Simulation summary

[rev-vdW-DF2] oxygen atom adsorbed on the Co/Si termination of CoSi2(110), the most weakly bound atom of an adsorbed layer of 9.9 O atoms/nm² (8 per cell), with the others left on the surface, most stable site: height of O above the clean surface's top atoms = 1.30 Å, distance from O to the nearest Si = 1.68 Å, distance from O to the nearest other O of the layer = 2.67 Å, Bader charge of O = -1.56 e